DFT results

- tetragonal HfIrRhSn (No. 119), neutral Ir-site vacancy, relative to the pure elements, supercell of 32 atoms: r2SCAN+SOC formation enthalpy 1.47 eV
- tetragonal CaScSe2 (No. 129), (100) surface plane, 7.9 Å thin film: vdW-DF-cx (remark: doubtful: it includes the strain energy of another functional's geometry) surface energy σ 1.01 J/m^2
- orthorhombic Y2IrRh3Ge4 (No. 21), substitutional In impurity at the Ge site (next to 1 Ge and 4 Rh), site fraction 1/12: optB88-vdW (remark: doubtful: it includes the strain energy of another functional's geometry) substitutional energy 1.09 eV
- Au2Cu2Sn3Bi (P3m1), (11-20) surface, 4.3 Å film: hybrid DFT (HSE06) (remark: doubtful: it includes the strain energy of another functional's geometry) surface energy σ 0.62 J/m^2
- trigonal HgGeS (No. 156), (11-20) surface plane, 5.3 Å thin film: DFT (r2SCAN) surface energy σ 0.31 J/m^2
- In2SeS (P63mc), neutral In vacancy (site 2 of 4), 48-atom cell, from the pure elements: DFT (r2SCAN) (remark: doubtful: it includes the strain energy of another functional's geometry) formation enthalpy 3.18 eV
- Cu2CrS4, substitutional Au impurity at the Cu site in a sheet, site fraction 1/8: DFT-PBEsol conduction band minimum below the vacuum level 5.05 eV
- rhombohedral OsTlO3 (No. 148): hybrid DFT (HSE06) calculated Eg^dir 0.351 eV
- IrCu2Al9 (P4/mmm), Sn substituting for Al (site 4 of 4), 1 in 36: r2SCAN+SOC density of states N(E) averaged over approximately EF ± 0.4 eV 0.323 states/eV per atom
- MnNi3Ga, (110) film, about 8 Å thick (on the ordered crystal's own axes): DFT-PBEsol work function 4.62 eV
- In3Al2N2P3 (Imm2), (010) surface, 5.8 Å film: hybrid DFT (HSE06) conduction band minimum below the vacuum level 4.23 eV
- orthorhombic SrFe2OS2 (No. 59), substitutional Ga impurity at the Fe site, with 25% gallium: rev-vdW-DF2 (remark: not the ground state) density of states N(E) averaged over approximately EF ± 0.4 eV 0.500 states/eV per atom, near-EF spin polarization -62.63 %, total spin moment ms of the cell 10.95 Bohr magnetons, largest local spin magnetic moment μ_spin 3.275 Bohr magnetons